compound  space group  case  theory  remark  result
homogeneous gas-phase silylation step Ir(CH2CHCH2)(CO)3 + SiH4 → Ir(SiH3)(CO)3 + CH3CHCH2  -  -  transition-state theory with Eckart tunneling on ωB97M-V//ωB97X-D3(BJ)  not checked against measurements; part of the path wasn't followed, so the barrier may be higher; one step's saddle wasn't found in DFT  log10 of the rate constant in cm³ molecule⁻¹ s⁻¹ (100 °C, high-pressure limit) -21.0; log10 of the rate constant in cm³ molecule⁻¹ s⁻¹ (200 °C, high-pressure limit) -19.3; log10 of the rate constant in cm³ molecule⁻¹ s⁻¹ (300 °C, high-pressure limit) -18.1; log10 of the rate constant in cm³ molecule⁻¹ s⁻¹ (400 °C, high-pressure limit) -17.3
amorphous Ga-Zn oxide (Ga:Zn = 1:5)  -  Zn atom (neighbours O at 1.98, 2.01 and 2.02 Å; nearest metal Zn at 2.58 Å; 1.64 Å from the defect) with the most spin in its sphere at an O vacancy (charge +1; the missing O was bonded to 4 Zn; nearest metals Zn at 1.6 Å, Zn at 2.1 Å, Zn at 2.7 Å, Zn at 2.7 Å and Ga at 3.2 Å)  r²SCAN  not checked against measurements; a learned potential made the glass; the isotropic part lacks core polarization; this form is never the stable one in HSE06  isotropic ⁶⁷Zn hyperfine coupling 288 MHz; principal ⁶⁷Zn hyperfine value (smallest in size) 275 MHz; principal ⁶⁷Zn hyperfine value (middle in size) 281 MHz; principal ⁶⁷Zn hyperfine value (largest in size) 309 MHz
thermal ALD of CoSi2 on Si-terminated CoSi2(111) from Co(acac)2, then SiH4, then H2  -  doses: 10 Pa for 2 s then 100 Pa for 10 s then 100 Pa for 10 s, with 5 s purges, acac: acetylacetonate  a mean-field microkinetic model on r²SCAN+rVV10//rev-vdW-DF2 (worse than guessing on published processes)  this model missed its lab check; growth from the precursor alone may be false; the model has no sink for the precursor's carbon, so any that stays limits growth; the precursor may be bound too weakly, as this method favours another spin; saturation is unsure, as dense layers rebuild the surface; no growth of CoSi2, with solid SiO2 favoured; that may be false, as this functional puts deposition too far uphill  net Co growth per cycle (100 °C) 0.00 atoms/nm²; net Si growth per cycle (100 °C) 0.00 atoms/nm²
the reaction P2* → 2 P* on Ni/Si-terminated NiSi(111)  -  -  harmonic transition-state theory on r²SCAN+rVV10//rev-vdW-DF2  the same calculation in rev-vdW-DF2 missed its lab check on barriers  log10 of the forward rate constant in s⁻¹ (200 °C) 8.3; log10 of the forward rate constant in s⁻¹ (300 °C) 9.1; log10 of the forward rate constant in s⁻¹ (400 °C) 9.6; log10 of the backward rate constant in s⁻¹ (300 °C, per site at unit coverages) 2.2
two-atom system of uncharged B and Cd in free space  -  most stable electronic state found within the spin-unrestricted approach  scalar-relativistic ωB97M-V  unlike r2SCAN's  net number of unpaired spins (0.35 Å apart) 1; net number of unpaired spins (0.5 Å apart) 1; net number of unpaired spins (0.9 Å apart) 1; net number of unpaired spins (1 Å apart) 1; net number of unpaired spins (1.5 Å apart) 1; net number of unpaired spins (1.6 Å apart) 1
Ir  Fm-3m  isolated 1.09 nm thick (110) slab, slab of 8 atomic layers, ordered H adlayer (9.5 atoms/nm²) on the top surface, 300 K, transport along [1-10]  PBEsol on rescaled r²SCAN geometries  not checked against measurements; for the clean film: a lower magnetic state may have been missed; for the clean film: functionals differ widely on its moments  ratio to the clean film's ballistic conductance (along the same crystal direction) 0.987
the fourth transition state in the aqueous cleavage of the Si-O bond of Si(OSiH3)F2-OSiH3 (a cluster model of SiO2) by H2F3⁻  -  3 further explicit waters, etchant at 1 mol/L, associative path; at this point: Si-O breaks  ωB97M-V/SMD//B3LYP-D4  -  Si-O Wiberg bond order (bond to the leaving group) 0.07; intrinsic atomic orbital charge on the central Si 2.01 e; intrinsic atomic orbital charge on the leaving O -0.87 e
amorphous SiO2 with 4.1 OH per nm²  -  etch step (*O)3Si(OH) + SF4(g) → (*O)3SiF + SF3(OH)(g) (SF4 replacing OH), at a site where one Si atom starts bonded to O at 1.59, O at 1.61, O at 1.64, O at 1.65 Å, 1.45 nm² cell  r²SCAN+rVV10  not checked against measurements; one patch of a glass that a learned potential made; one site of one small amorphous model; the surface is metastable, as it has a lower form  adsorption energy before reaction (negative if bound) -0.54 eV; reaction energy (from the separated reactants to the separated products) -0.38 eV; reaction energy (from the separated reactants to the separated products, at the best site found) -0.57 eV; reaction energy (from the separated reactants to the adsorbed products, before desorption) -0.66 eV
aqueous cleavage of the Si-O bond of SiF3-OB(OH)3⁻ (a cluster model of borosilicate glass) by F⁻  -  3 additional explicit H₂O, etchant at 1 mol L⁻¹, associative reaction path  ωB97M-V/SMD//B3LYP-D4  this method missed its lab check; continuum solvation is poor at so high a charge  gas-phase electronic part of the Gibbs energy barrier at 25 °C 93.3 kJ/mol; continuum solvation part of the Gibbs energy barrier at 25 °C -43.2 kJ/mol; zero-point part of the Gibbs energy barrier at 25 °C -9.4 kJ/mol; thermal enthalpy part of the Gibbs energy barrier at 25 °C -6.8 kJ/mol; entropic (-TΔS) part of the Gibbs energy barrier at 25 °C 15.7 kJ/mol
a (001) superlattice of rutile TiO2 and SiO2  -  2 and 2 cation planes in turn, stress-free, space group P-421m, the ideal rutile cell's axes a ≤ b, single domain at 0 K and fixed strain  r²SCAN+rVV10 with PBEsol's Born charges and ε∞  this method missed its lab check; functionals disagree on whether it's polar; undoped rutile TiO2 comes out much too soft  permittivity between fields of ±1 MV/cm (normal to the layers) 26.0; polarization induced by 1 MV/cm (normal to the layers) 2.22 μC/cm²; energy density stored at 1 MV/cm (normal to the layers) 1.11 J/cm³
amorphous In-Ga-Zn oxide (In:Ga:Zn = 2:1:1)  -  O atom (bonded to 3 In and 1 Ga; 3.50 Å from the defect) at an O vacancy (charge +2; the missing O was bonded to 2 In and 2 Zn; nearest metals Zn at 2.2 Å, Zn at 2.4 Å, In at 2.5 Å, In at 2.7 Å and Ga at 2.9 Å)  r²SCAN  such values missed their lab check; a learned potential made the glass; includes a lasting rearrangement of the glass  quadrupole coupling C_Q of ¹⁷O 2.27 MHz; field-gradient asymmetry η 0.80
one N atom replacing one O atom in amorphous In-Ga-Zn oxide (In:Ga:Zn atomic ratio 1:2:1)  -  O site, originally CN = 3 with r(O–Ga) = 1.82, 1.85, 2.09 Å  r²SCAN  a learned potential made the glass; not checked against measurements, and a related check on crystals missed; the RPA puts such levels lower in energy; one site in one model; includes a lasting rearrangement of the glass  transition level below conduction band (+1/-1) 0.39 eV
gas-phase reaction Hf(CH3O)(MeCp)2(CH3) + SiH3NHSiH3 → Hf(N(SiH3)2)(MeCp)2(CH3) + CH3OH  -  second reactant: a molecular model of an imide bridge; surface modeled: silicon nitride  transition-state theory with Eckart tunneling on PW6B95-D3(BJ)//ωB97X-D3(BJ)  not checked against measurements  log10 of the rate constant in cm³ molecule⁻¹ s⁻¹ (100 °C, high-pressure limit) -24.9; log10 of the rate constant in cm³ molecule⁻¹ s⁻¹ (200 °C, high-pressure limit) -23.4; log10 of the rate constant in cm³ molecule⁻¹ s⁻¹ (300 °C, high-pressure limit) -22.3; log10 of the rate constant in cm³ molecule⁻¹ s⁻¹ (400 °C, high-pressure limit) -21.5
bixbyite In2O3  Ia-3  W on In's site next to interstitial O, charge +1, on the In site with 6 O at 2.13 to 2.23 Å  r²SCAN  such values missed their lab check  initial-state O 1s binding-energy shift from the perfect crystal (one atom 4.0 Å from the defect's centre) 0.51 eV
hydrogen-transfer step CH3OH* + Me-amd* → CH3O* + HMe-amd* over Ru(10-15)  -  HMe-amd: N,N'-dimethylacetamidine, Me-amd: N,N'-dimethylacetamidinate  RPBE//rev-vdW-DF2  no saddle, as the path falls straight to the products  energy of the proposed path's top above the separately adsorbed reactants 0.54 eV
intermediate in the aqueous cleavage of the Si-C bond of Si(OH)3-CH2SiH3 (a cluster model of SiC or SiCO) by acid hydrolysis with H3O⁺  -  4 further explicit waters, etchant at 1 mol/L, direct path with no adduct; at this point: with the bond whole  ωB97M-V/SMD//B3LYP-D4  -  Si-C Wiberg bond order (bond to the leaving group) 0.29; intrinsic atomic orbital charge on the central Si 1.95 e; intrinsic atomic orbital charge on the leaving C -1.00 e